Calculated properties

We ran DFT (r2SCAN) on orthorhombic Sc₃PdGa (space group Cmcm) and found that its shortest Sc–Ga distance is 2.85 Å and its shortest Sc–Pd distance is 2.87 Å.